Computed values

formula & case & method & remark & result \\
\hline
one Li atom on free-standing monolayer 1T-TiS2 with one S vacancy in the upper face & - & r2SCAN+rVV10 & this method missed its lab check & binding energy at the most stable site, relative to the free atom (positive = bound) 3.48 eV; saddle-point energy for passing through, measured from the free-atom limit -1.27 eV; most favourable site energy per Li atom relative to bulk Li -1.86 eV; energy change on moving one Li atom from the bulk to the transition state for crossing the sheet 0.35 eV; most favourable site energy, adatom on the perfect sheet taken as zero 0.02 eV; transition-state energy for passing through the sheet, relative to an adatom on the pristine sheet 2.23 eV \\
Mo interstitial in a-Zn2SiO4 & total charge +4, EF halfway between the band edges, sample mean over cells with the metal at each cell's lowest-energy site & r2SCAN & not checked against measurements; a learned potential made the glass & solution energy referenced to bulk Mo 0.64 eV; dissolution energy with respect to a free Mo atom -4.97 eV \\
surface product of WF6 + N-H* → N-WF5* + HF on a-Si3N4 with 4.3 NH2 and 4.3 NH sites per square nanometer & H2 adsorbed, 1.16 nm² of surface per supercell & transition-state theory on optB88-vdW//r2SCAN+rVV10 & not checked against measurements; one patch of a glass that a learned potential made; the precursor's own reaction is doubtful; the slab has a lower form & Arrhenius E_des for intact molecular desorption at 250 °C 0.02 eV; decadic logarithm of the molecular desorption rate constant in s⁻¹ at 150 °C 12.6; decadic logarithm of the molecular desorption rate constant in s⁻¹ at 250 °C 12.7; decadic logarithm of the molecular desorption rate constant in s⁻¹ at 350 °C 12.7; decadic logarithm of the molecular desorption rate constant in s⁻¹ at 450 °C 12.7 \\
perovskite (SrTiO3)_4 containing 1 substitutional Zr at Ti positions & biaxially strained (111) film, ε = -2%, space group P1 & r2SCAN+rVV10 & not checked against measurements; for one orientation of the dopants & strain energy with respect to the stress-free structure 52.4 meV per formula unit; avg. in-plane stress (tensile +, compressive −) -6.9 GPa \\
methylated amorphous SiO2 (a model of SiOCH), with 2.8 Si-CH3 and 1.4 OH per nm² & NH3 adsorbed on a full inhibitor layer of acetic acid (bound by AcOH + OH* → C2H3O2* + H2O; 0.7 per nm²), 1.45 nm² cell & r2SCAN+rVV10 & this method missed its lab check on layers' densities and losses; one patch of a glass that a learned potential made; the slab may have a lower form & E_ads of the molecule (negative = bound) -0.36 eV \\
amorphous multicomponent oxide with In, Ga and Zn cations in a mole ratio of 1:1:2 & O atom (bonded to 1 Ga and 2 Zn; to 2 Ga and 1 Zn without the defect; 3.53 Å from the defect) at an O vacancy (charge 0; the missing O was bonded to 2 Ga and 1 Zn; nearest metals Ga at 1.4 Å, Ga at 1.4 Å, Zn at 2.1 Å, In at 3.1 Å and Zn at 3.2 Å) & LAK on r2SCAN geometries & such values missed their lab check; a learned potential made the glass & ¹⁷O NMR quadrupolar coupling parameter C_Q -3.92 MHz \\
Si(100)-(2×1), with one NH2 and one H on each dimer, and every NH2 on the same side of the row & band of the symmetric C-H stretch of CH3 bonded to Si (3 modes per cell) at the reacting site after the step N-H* + SiMe3(NMe2) → N-SiMe3* + HNMe2, 1.2 nm² cell & rev-vdW-DF2 & the product may have lower forms & average length of the stretching bonds 1.103 Å \\
gaseous Hdmamp & name: 1-dimethylamino-2-methyl-2-propanol & ωB97X-D3(BJ) & - & C-O bond distance 1.429 Å; O-H bond distance 0.970 Å \\